Q: What does HSE06 give for Al$_{Si}$-Fe$_{i}$ in diamond cubic Si (charge +1, spin 2, about Cs symmetry, nucleus: Si with 4 Si at 2.34 to 2.41 Å and 1 Fe at 2.47 Å, 2.47 Å from the atom with the most spin, mean of 2 alike) (remark: the isotropic part lacks core polarization)?
A: The eigenvalue of A(²⁹Si) closest to zero is 1.33 MHz, the middle principal silicon-29 HFC value by magnitude is 3.07 MHz and the silicon-29 hyperfine interaction along the principal axis of strongest coupling is 5.20 MHz.

Task: estimate the HSE06 result for a vacancy of Si in 4H-SiC in P63mc (4H polytype, charge -2, spin 1, on the quasi-cubic site of Si, about Cs symmetry, nucleus: Si with 4 C at 1.82 to 1.90 Å, 4.89 Å from the atom with the most spin, mean of 2 alike) (remark: not fully relaxed; the isotropic part lacks core polarization).
Answer: eigenvalue of A(²⁹Si) closest to zero 10.6 MHz, middle principal silicon-29 HFC value by magnitude 11.2 MHz and silicon-29 hyperfine interaction along the principal axis of strongest coupling 11.7 MHz

Q: What does HSE06 give for V$_{Si}$-H$_{i}$ in α-quartz SiO$_2$ in #154 (charge +1, spin 1, about C1 symmetry, nucleus: Si with 4 O at 1.58 to 1.69 Å, 3.9 Å from the atom with the most spin) (remark: the isotropic part lacks core polarization)?
A: The eigenvalue of A(²⁹Si) closest to zero is 0.28 MHz, the middle principal silicon-29 HFC value by magnitude is 0.31 MHz and the silicon-29 hyperfine interaction along the principal axis of strongest coupling is -0.63 MHz.

Q: What does HSE06 give for C on Si's site in beta-Si3N4 in P63/m (charge -3, spin 1/2, about C1 symmetry, nucleus: Si with 4 N at 1.71 to 2.13 Å and 1 C at 1.94 Å, 1.94 Å from the atom with the most spin) (remark: this charge is never the stable one; the isotropic part lacks core polarization)?
A: The eigenvalue of A(²⁹Si) closest to zero is 26.5 MHz, the middle principal silicon-29 HFC value by magnitude is 26.8 MHz and the silicon-29 hyperfine interaction along the principal axis of strongest coupling is 31.5 MHz.